First-principles data

Calculations on a complex of a substitutional Al atom and a Fe interstitial (Al_Si–Fe_i) in Si-I (charge +1, spin 2, about Cs symmetry, nucleus: Si with 4 Si at 2.34 to 2.36 Å, 4.81 Å from the atom with the most spin, mean of 2 alike) with PBEsol on HSE06 geometries yield a Voronoi spin population of the atom of 0.033 electrons.
With DD-PBE0 on HSE06 geometries, we obtain for a complex of a Ti-on-Hf substitution and an O vacancy (Ti_Hf–V_O) in monoclinic HfO2 [P21/c] (charge -2, spin 1, on the O site with 4 Hf at a mean 2.20 Å, about C1 symmetry, nucleus: Ti with 6 O at 2.13 to 2.29 Å, part of the defect and with the most spin) a Voronoi spin population of the atom of 1.593 electrons.
With DFT-HSE06, we obtain for Zn on Si's site in 4H-SiC [P63mc] (4H polytype, charge -1, spin 1/2, on the hexagonal site of Si, about Cs symmetry, nucleus: Si with 4 C at 1.86 to 1.90 Å, 1.86 Å from the atom with the most spin, mean of 2 alike) a Voronoi spin population of the atom of 0.005 electrons, a local s-channel spin population (PAW-sphere projection) of -0.003 electrons, a p-orbital spin population in the atom's PAW sphere of -0.005 electrons and a d-projected spin magnetization within the atom's PAW sphere of 0.009 electrons.
Calculations on F on O's site next to a vacancy of N in Si2N2O [Cmc21] (charge -1, spin 1/2, about C1 symmetry, nucleus: Si with 1 O at 1.63 Å and 3 N at 1.72 to 1.73 Å, 2.99 Å from the atom with the most spin) with PBEsol on HSE06 geometries yield a Voronoi spin population of the atom of 0.013 electrons.
Calculations on a Ti interstitial (Ti_i) in β-Si3N4 (charge 0, spin 1, about Ci symmetry, nucleus: Si with 4 N at 1.72 to 1.76 Å, 2.8 Å from the atom with the most spin, mean of 2 alike) with DD-PBE0 on HSE06 geometries (remark: this charge is never the stable one) yield a Voronoi spin population of the atom of 0.028 electrons.
With DD-PBE0 on HSE06 geometries, we obtain for a Ga vacancy (V_Ga) in ZB GaAs (charge -1, spin 1, about C3v symmetry, nucleus: Ga with 4 As at 2.44 to 2.47 Å, 2.44 Å from the atom with the most spin, mean of 3 alike) (remark: probably depends on the cell's size) a Voronoi spin population of the atom of 0.010 electrons.
Calculations on Ti on Hf's site in HfZrO4 [Pc] (polar orthorhombic phase, Hf and Zr in alternate (001) planes, charge -2, spin 1, about C1 symmetry, nucleus: Hf with 7 O at 2.06 to 2.29 Å, 3.53 Å from the atom with the most spin) with r2SCAN on HSE06 geometries yield a Voronoi spin population of the atom of 0.003 electrons.
With DFT-HSE06, we obtain for a C-on-O substitution (C_O) in α-quartz SiO2 [P3221] (charge +1, spin 1/2, about C1 symmetry, nucleus: Si with 4 O at 1.59 to 1.67 Å, 2.84 Å from the atom with the most spin) (remark: this charge is never the stable one) a Voronoi spin population of the atom of 0.008 electrons, a p-orbital spin population in the atom's PAW sphere of 0.001 electrons and a d-projected spin magnetization within the atom's PAW sphere of 0.004 electrons.
With DD-PBE0 on HSE06 geometries, we obtain for a vacancy of O next to interstitial H in monoclinic ZrO2 [P21/c] (charge -2, spin 1/2, on the O site with 4 Zr at a mean 2.21 Å, about C1 symmetry, nucleus: Zr with 1 H at 1.98 Å and 6 O at 2.12 to 2.31 Å, 3.28 Å from the atom with the most spin) a Voronoi spin population of the atom of 0.141 electrons.
With DFT-HSE06, we obtain for B on Si's site next to a vacancy of Si in zinc-blende SiGe [F-43m] (an ordered alloy, charge -1, spin 1, about Cs symmetry, nucleus: Si with 4 Ge at 2.40 to 2.42 Å, 4.44 Å from the atom with the most spin, mean of 2 alike) a Voronoi spin population of the atom of 0.057 electrons, a local s-channel spin population (PAW-sphere projection) of 0.003 electrons, a p-orbital spin population in the atom's PAW sphere of 0.016 electrons and a d-projected spin magnetization within the atom's PAW sphere of 0.003 electrons.
Calculations on an Ir-on-Ga substitution (Ir_Ga) in InGaZnO4 [P2/m] (Ga and Zn ordered in rows, charge +3, spin 1/2, about Cs symmetry, nucleus: In with 6 O at 2.12 to 2.31 Å, 3.71 Å from the atom with the most spin, mean of 2 alike) with DFT-HSE06 yield a Voronoi spin population of the atom of 0.001 electrons, a local s-channel spin population (PAW-sphere projection) of -0.002 electrons and a d-projected spin magnetization within the atom's PAW sphere of 0.002 electrons.
With DD-PBE0 on HSE06 geometries, we obtain for the divacancy (V_Ge–V_Ge) in diamond-cubic Ge (at the measured lattice, charge -3, spin 1/2, about C1 symmetry, nucleus: Ge with 3 Ge at 2.49 to 2.53 Å, 4.29 Å from the atom with the most spin) (remark: probably depends on the cell's size; sensitive to the k-mesh) a Voronoi spin population of the atom of 0.002 electrons.